Calculated properties

According to DFT (r2SCAN), a neutral missing Pt atom (next to 8 Al and 2 Cu) in Al₈CuPt₂Ir [C222] (36-atom host supercell) has a density of states within about 0.4 eV of the Fermi energy of 0.379 states/eV per atom.
According to DFT (PBEsol), a neutral Si-on-Ru antisite in LiTaRuSi [F-43m] (32-atom cell, from the pure elements) (remark: doubtful) has a formation enthalpy of 5.0 eV.
At the DFT (r2SCAN) level, a neutral missing O atom in GaLa₃O [C2/m] (30-atom host supercell) shows a density of states within about 0.4 eV of the Fermi energy of 0.898 states/eV per atom.
At the PBEsol+SOC level, CsCl-type cobalt monoaluminide shows a density of states within about 0.4 eV of the Fermi energy of 0.478 states/eV per atom.
According to DFT (PBEsol), Sn at the In position (12-fold site) in In₃Cu₂Ag₇ [Pm] (on 1 of 9 sublattice sites) has a substitutional energy of 0.1 eV.
At the PET-MAD-S 1.6 (machine-learned potential) level, Ga at the Sb position in InPd₂Sb [P6̄m2] (on 1 of 8 sublattice sites) shows a substitutional energy of 0.0 eV.
According to DFT (r2SCAN), the (001) face of GaInCa₃ [Cmcm] (7.9 Å slab) (remark: doubtful) has a density of states within about 0.2 eV of the Fermi energy of 0.748 states/eV per atom.
According to r2SCAN+SOC, Pt at the Pd position in PdYMg₂ [Cmcm] (on 1 of 6 sublattice sites) (remark: doubtful: it includes the strain energy of another functional's geometry) has a substitutional energy of -0.8 eV.